Computed values

AlTi4N3 in P63/mmc; r2SCAN meta-GGA; bulk modulus K: 213 GPa [measured: bulk modulus = 216 GPa (MAX phase)]